Computed values

Within DFT (PBE), hexagonal cadmium monosulfide (space group P6₃/mmc, hexagonal) is found to have a theoretical density of 5.695 g cm⁻³, an average nearest-neighbor distance of 2.762 Å, a lattice parameter a of 3.876 Å, a c-axis length of 6.475 Å and a smallest separation between any cadmium atom and another atom of 2.762 Å. As measured, CdS (P63mc) has a density of 4.82 g/cm³ (300 K).
rhombohedral ordered Sr₀.₅Ca₀.₅ (space group R3̄m, rhombohedral) was studied in DFT (PBEsol), where its theoretical density equals 2.304 g cm⁻³, its average nearest-neighbor distance equals 4.019 Å, its lattice parameter a equals 4.026 Å, its c-axis length equals 19.67 Å and its smallest separation between any calcium atom and another atom equals 4.019 Å.
Al3As2Bi (space group P3m1) was studied in DFT (PBE), where its theoretical density equals 4.591 g cm⁻³, its average nearest-neighbor distance equals 2.529 Å, its lattice parameter a equals 4.209 Å, its c-axis length equals 10.37 Å and its mean distance d_avg of the 4 nearest atoms from the Bi site equals 2.693 Å.
monoclinic ordered Hf₀.₂₅Zr₀.₇₅O₂ (space group Cm, monoclinic) was studied in DFT (PBEsol), where its theoretical density equals 5.513 g cm⁻³, its average nearest-neighbor distance equals 1.995 Å, its lattice parameter a equals 13.16 Å, its unit-cell parameter b equals 3.969 Å, its c-axis length equals 7.000 Å and its lattice angle β of the conventional cell equals 107.1 °.
Within DFT (PBEsol), tetragonal NbO₆ScSr₂ (space group P4/mmm, tetragonal) is found to have a theoretical density of 5.155 g cm⁻³, an average nearest-neighbor distance of 2.127 Å, a lattice parameter a of 4.032 Å, a c-axis length of 8.108 Å and a mean distance d_avg of the 6 nearest atoms from the Sc site of 2.052 Å.
GaHg (space group P213) (+2% uniaxial strain along [001]) was studied in DFT (PBE), where its theoretical density equals 9.669 g cm⁻³, its average nearest-neighbor distance equals 2.917 Å, its shortest Ga–neighbor distance in the first coordination shell equals 2.917 Å, its maximum distance from Ga to its first-shell neighbors equals 3.710 Å and its mean transverse strain ε_trans equals -1.055 %.
Within DFT (PBEsol), CaF2-type cobalt disilicide (-1.5% biaxial strain in the (001) plane) is found to have a theoretical density of 5.117 g cm⁻³, an average nearest-neighbor distance of 2.298 Å, a shortest Co–neighbor distance in the first coordination shell of 2.298 Å, a maximum distance from Co to its first-shell neighbors of 2.298 Å and a strain along the (001) plane normal of 1.919 %. Experiment gives unstrained CoSi2 (cubic, Fm-3m) a density of 4.95 g/cm³.
Within DFT (PBEsol), hexagonal ordered W₀.₅Mo₀.₅N (space group P6₃/mmc, hexagonal) is found to have a theoretical density of 12.90 g cm⁻³ and an average nearest-neighbor distance of 2.149 Å.
trigonal CrO₉TeW (space group P3m1, trigonal) was studied in DFT (PBE), where its theoretical density equals 5.281 g cm⁻³, its lattice parameter a equals 5.320 Å, its c-axis length equals 6.511 Å and its mean distance d_avg of the 6 nearest atoms from the Cr site equals 1.825 Å.
wurtzite AlAs (space group P63mc) was studied in DFT (PBEsol), where its theoretical density equals 3.692 g cm⁻³, its lattice parameter a equals 4.009 Å, its c-axis length equals 6.587 Å and its mean distance d_avg of the 4 nearest atoms from the Al site equals 2.460 Å. As measured, AlAs (F-43m) has a density of 3.73 g/cm³ (300 K).
Within rVV10, monoclinic SSeZr (space group Cm, monoclinic) is found to have a theoretical density of 4.543 g cm⁻³, an average nearest-neighbor distance of 2.625 Å, a lattice parameter a of 12.07 Å, a unit-cell parameter b of 7.522 Å, a c-axis length of 6.513 Å and a lattice angle β of the conventional cell of 90.42 °.
Within rev-vdW-DF2, trigonal S₃Se₃Sn₂Zr (space group P3m1, trigonal) is found to have a theoretical density of 5.050 g cm⁻³, an average nearest-neighbor distance of 2.650 Å, a lattice parameter a of 3.744 Å, a c-axis length of 17.92 Å and a mean distance d_avg of the 6 nearest atoms from the Zr site of 2.693 Å.